{"compound": "tetragonal Al8 Cu2 Ni3 Rh3", "space_group": "P4/mmm, No. 123", "system": "neutral antisite copper on the rhodium sublattice (site 1 of 3), 32-atom simulation cell", "method": "DFT (r2SCAN)", "average outward displacement of the defect's nearest neighbors [Å]": -0.011, "maximum change in position of a host atom [Å]": 0.016}
{"compound": "CdHg3ZnS5", "space_group": "Cm", "system": "neutral S vacancy (site 3 of 5), 30-atom cell", "method": "DFT (r2SCAN)", "average outward displacement of the defect's nearest neighbors [Å]": -0.383, "maximum change in position of a host atom [Å]": 0.754}
{"compound": "hexagonal Co1 Ge1 Hf1", "space_group": "P6̄2c, No. 190", "system": "neutral antisite cobalt on the hafnium sublattice, 36-atom simulation cell", "method": "DFT (PBEsol)", "average outward displacement of the defect's nearest neighbors [Å]": -0.066, "maximum change in position of a host atom [Å]": 0.186}
{"compound": "tetragonal Au5 Bi1 Mg1", "space_group": "P4/mmm, No. 123", "system": "neutral vacancy on the gold sublattice (10-fold site), 28-atom simulation cell", "method": "DFT (r2SCAN)", "average outward displacement of the defect's nearest neighbors [Å]": -0.068, "maximum change in position of a host atom [Å]": 0.176}
{"compound": "monoclinic Ag2 Ba8 Pt1 Rh1", "space_group": "P2/m, No. 10", "system": "neutral vacancy on the silver sublattice, 24-atom simulation cell", "method": "DFT (r2SCAN)", "average outward displacement of the defect's nearest neighbors [Å]": 0.004, "maximum change in position of a host atom [Å]": 0.059}
{"compound": "trigonal Pb5 Se6 Sn1", "space_group": "P3̄m1, No. 164", "system": "neutral vacancy on the lead sublattice (site 2 of 3), 36-atom simulation cell", "method": "DFT (r2SCAN)", "average outward displacement of the defect's nearest neighbors [Å]": 0.088, "maximum change in position of a host atom [Å]": 0.176}
{"compound": "tetragonal In1 Pt6 W1", "space_group": "P4/mmm, No. 123", "system": "neutral antisite tungsten on the indium sublattice, 32-atom simulation cell", "method": "DFT (r2SCAN)", "average outward displacement of the defect's nearest neighbors [Å]": -0.073, "maximum change in position of a host atom [Å]": 0.094}
{"compound": "tetragonal Al1 Fe2 Ga1 Ir4", "space_group": "P4/mmm, No. 123", "system": "neutral antisite iridium on the aluminum sublattice, 32-atom simulation cell", "method": "DFT (PBEsol)", "average outward displacement of the defect's nearest neighbors [Å]": 0.083, "maximum change in position of a host atom [Å]": 0.096}
{"compound": "In2Al2BAs5", "space_group": "R3m", "system": "neutral In vacancy (site 1 of 2), 40-atom cell", "method": "DFT (r2SCAN)", "average outward displacement of the defect's nearest neighbors [Å]": -0.390, "maximum change in position of a host atom [Å]": 0.407}
{"compound": "trigonal S4 Se2 Ti3", "space_group": "P3m1, No. 156", "system": "neutral vacancy on the sulfur sublattice (site 1 of 4), 36-atom simulation cell", "method": "r2SCAN+D3(BJ)", "average outward displacement of the defect's nearest neighbors [Å]": 0.215, "maximum change in position of a host atom [Å]": 0.219}
{"compound": "tetragonal Ge1 N8 Si4 Sn1", "space_group": "I4̄, No. 82", "system": "neutral antisite silicon on the nitrogen sublattice (next to 2 Si), 28-atom simulation cell", "method": "hybrid DFT (HSE06)", "average outward displacement of the defect's nearest neighbors [Å]": 0.239, "maximum change in position of a host atom [Å]": 0.453}
{"compound": "hexagonal Al1 Co6 Ta1", "space_group": "P6̄m2, No. 187", "system": "neutral antisite tantalum on the cobalt sublattice (site 1 of 2), 24-atom simulation cell", "method": "DFT (r2SCAN)", "average outward displacement of the defect's nearest neighbors [Å]": 0.065, "maximum change in position of a host atom [Å]": 0.180}
{"compound": "ceria (CeO₂)", "system": "neutral vacancy on the oxygen sublattice, 48-atom simulation cell", "method": "DFT (PBEsol)", "average outward displacement of the defect's nearest neighbors [Å]": 0.164, "maximum change in position of a host atom [Å]": 0.185}
{"compound": "tetragonal Mg2 Pt9 Zr1", "space_group": "P4/mmm, No. 123", "system": "neutral antisite magnesium on the platinum sublattice (site 1 of 4), 24-atom simulation cell", "method": "DFT (r2SCAN)", "average outward displacement of the defect's nearest neighbors [Å]": -0.019, "maximum change in position of a host atom [Å]": 0.034}
{"compound": "monoclinic Cd3 Mg1 S3 Te1", "space_group": "Cm, No. 8", "system": "neutral vacancy on the cadmium sublattice (site 5 of 6), 32-atom simulation cell", "method": "DFT (r2SCAN)", "average outward displacement of the defect's nearest neighbors [Å]": -0.091, "maximum change in position of a host atom [Å]": 0.314}
{"compound": "Hf2ZrNbN4", "space_group": "Pmm2", "system": "neutral Nb-on-Hf antisite (site 2 of 2), 32-atom cell", "method": "DFT (r2SCAN)", "average outward displacement of the defect's nearest neighbors [Å]": 0.033, "maximum change in position of a host atom [Å]": 0.139}
{"compound": "Se2S", "space_group": "P1", "system": "neutral Se-on-S antisite (site 1 of 2), 36-atom cell", "method": "r2SCAN+D3(BJ)", "average outward displacement of the defect's nearest neighbors [Å]": 0.103, "maximum change in position of a host atom [Å]": 0.110}
{"compound": "Al3PAsSb", "space_group": "P1", "system": "neutral P vacancy (site 1 of 2), 48-atom cell", "method": "DFT (r2SCAN)", "average outward displacement of the defect's nearest neighbors [Å]": 0.023, "maximum change in position of a host atom [Å]": 0.592}
{"compound": "monoclinic S5 Se3 Sn3 W1", "space_group": "Cm, No. 8", "system": "neutral vacancy on the selenium sublattice (site 2 of 3), 24-atom simulation cell", "method": "DFT (r2SCAN)", "average outward displacement of the defect's nearest neighbors [Å]": 0.034, "maximum change in position of a host atom [Å]": 0.216}
{"compound": "monoclinic Cl1 O4 Sb3", "space_group": "P2/c, No. 13", "system": "neutral vacancy on the oxygen sublattice (2-fold site), 32-atom simulation cell", "method": "hybrid DFT (HSE06)", "average outward displacement of the defect's nearest neighbors [Å]": -0.185, "maximum change in position of a host atom [Å]": 0.327}
{"compound": "trigonal C6 Nb1 Ta4 Ti1", "space_group": "P3m1, No. 156", "system": "neutral antisite tantalum on the niobium sublattice, 48-atom simulation cell", "method": "DFT (r2SCAN)", "average outward displacement of the defect's nearest neighbors [Å]": -0.013, "maximum change in position of a host atom [Å]": 0.013}
{"compound": "tetragonal Ag4 As3 Ba2 Bi1", "space_group": "P4̄m2, No. 115", "system": "neutral antisite silver on the arsenic sublattice (4-fold site), 30-atom simulation cell", "method": "DFT (r2SCAN)", "average outward displacement of the defect's nearest neighbors [Å]": 0.130, "maximum change in position of a host atom [Å]": 0.248}
{"compound": "tetragonal Pd9 V2 Y1", "space_group": "P4/mmm, No. 123", "system": "neutral vacancy on the palladium sublattice (site 1 of 4), 24-atom simulation cell", "method": "DFT (PBEsol)", "remark": "doubtful: the cell, or its vacuum, may be too small for this result", "average outward displacement of the defect's nearest neighbors [Å]": -0.001}
{"compound": "ScBiRu2O6", "space_group": "R3", "system": "neutral Ru vacancy (site 1 of 2), 30-atom cell", "method": "DFT (r2SCAN)", "average outward displacement of the defect's nearest neighbors [Å]": 0.137, "maximum change in position of a host atom [Å]": 1.529}